DFT results

Within HISS, a two-dimensional structure of AgCoCl3 [Cmc21] (number of layers: 1) (remark: not the ground state) is found to have an E_vac − E_CBM of 3.72 eV. PdZnF6(11-20) surface [R-3] (5.0-Å-thick slab) was studied in HISS, where its E_vac − E_CBM equals 6.80 eV. Within HSE12s, Cs2OsCl5Br(100) surface [I4mm] (10.9-Å-thick slab) is found to have an E_vac − E_CBM of 4.89 eV. Within sX-LDA, a two-dimensional structure of In2Sb4Te9 [Cm] (number of layers: 1) (remark: doubtful) is found to have an E_vac − E_CBM of 4.79 eV. A thin film exposing the (100) face of KLiS (around 13 angstroms thick, outermost potassium swapped out for sodium) was studied in HSE06, where its E_vac − E_CBM equals 1.72 eV. CdSbO2Cl(110) surface [P21/m] (13.2-Å-thick slab) was studied in SG4, where its E_vac − E_CBM equals 3.74 eV. rubidium uranate(100) surface [I4/mmm] (8.7-Å-thick slab) was studied in TASK, where its E_vac − E_CBM equals 1.56 eV. Within PBEsol, α-cristobalite germania(101) surface [P41212] (4.1-Å-thick slab) is found to have an E_vac − E_CBM of 4.79 eV. The (100) surface of NdY3S6 [P21/m] (10.3 Å film) was studied in PBEsol, where its E_vac − E_CBM equals 5.17 eV. Within HISS, beryllium diphosphide(001) surface [C2/c] (7.5-Å-thick slab) is found to have an E_vac − E_CBM of 3.40 eV. YInSnBr6(11-20) surface [P312] (3.7-Å-thick slab) was studied in HSE06, where its E_vac − E_CBM equals 3.35 eV. RbSrCl2Br(101) surface [P4/mbm] (9.4-Å-thick slab) was studied in rev-vdW-DF2, where its E_vac − E_CBM equals 2.76 eV.